First-principles data

The (111) face of CmPd3 in Pm-3m (7.1 Å film) was studied in DFT (LDA) (remark: not the ground state; doubtful: it includes the strain energy of another functional's geometry), where its surface energy equals 1.66 J m-2.
Within hybrid DFT (HSE06), the (101) surface of Rb2TeAt6 in I4/m (6.7 Å film) is found to have a mean nearest-neighbour distance of 3.219 Å, a film thickness (nucleus to nucleus) of 3.712 Å and a shortest interatomic contact of 3.044 Å.
Within r²SCAN+rVV10, a neutral Te vacancy (next to 1 Mo and 2 Ta) in TaMo3Se6Te2 in Cm (24-atom cell) is found to have an avg. 1NN radial relaxation around the defect (+ outward, − inward) of -0.185 Å and a largest displacement of a host atom of 0.232 Å.
Within DFT (r2SCAN), the (0001) face of Ca-Pd-Au compound CaPd3Au2 in R-3m (21.0 Å film) is found to have a mean nearest-neighbour distance of 2.818 Å, a film thickness (nucleus to nucleus) of 19.75 Å and a shortest interatomic contact of 2.778 Å.
A neutral Al interstitial in AgAl7 in P4/mmm (32-atom cell, Al-rich) was studied in hybrid DFT (HSE06) (remark: doubtful: it includes the strain energy of another functional's geometry), where its E_f equals 2.59 eV.
The (10-10) face of Y-Ni-In compound YNiIn in P-62m (12.7 Å film) was studied in hybrid DFT (HSE06), where its D(E) averaged from about 0.2 eV below to about 0.2 eV above E_F equals 0.573 states/eV per atom.
Within r²SCAN+SOC, the (110) face of WMn2Si (tungsten manganese silicide) in Fm-3m (4.1 Å film) is found to have a D(E) averaged from about 0.2 eV below to about 0.2 eV above E_F of 0.441 states/eV per atom, a largest local magnetic moment (spin contribution) of 2.513 μB and a highest atom-resolved orbital moment m_L in absolute value of 0.022 μB.
Within PET-MAD-S 1.6 (machine-learned potential), a Ca(Sn) center in Ti-Sn compound Ti3Sn in Pm-3m (1 in 8) is found to have a substitutional energy of 4.30 eV.
The (11-20) surface of Cd2STe in R3m (4.4 Å film) was studied in DFT (r2SCAN), where its mean nearest-neighbour distance equals 2.549 Å, its film thickness (nucleus to nucleus) equals 3.084 Å and its shortest interatomic contact equals 2.471 Å.
Within DFT (r2SCAN), the (110) surface of Sc3HfCu2 in P4mm (9.0 Å film) (remark: doubtful) is found to have a workfunction of 3.37 eV.
Within hybrid DFT (HSE06), the (100) face of Al4GaAsSb4 in Imm2 (4.3 Å film) is found to have a calculated lowest direct bandgap of 2.118 eV.
Ga3AlP2As2 in P-1 was studied in PET-OMAD-S (machine-learned potential), where its atomic volume equals 21.7 Å³/atom.
Within DFT (r2SCAN), a neutral W-on-Mo antisite (site 4 of 4) in W5Mo7 in P2/m (24-atom cell) is found to have an avg. 1NN radial relaxation around the defect (+ outward, − inward) of 0.002 Å and a largest displacement of a host atom of 0.003 Å.
Within hybrid DFT (HSE06), the (10-11) surface of HfAuN in R-3m (12.1 Å film) (remark: doubtful: it includes the strain energy of another functional's geometry) is found to have a surface energy of 1.22 J m-2.
Within DFT (r2SCAN), a S(O) center (site 1 of 2) in Ca5VO6 (calcium vanadium oxide) in C2/m (1 in 24) (remark: not the ground state) is found to have a substitutional energy of 3.29 eV.
A freestanding sheet of NiV2F12 (nickel vanadium fluoride) in P-1 (1 layer) was studied in LDA+U (remark: doubtful), where its direction-averaged hole mass m_h (harmonic mean) equals 4.956 m₀.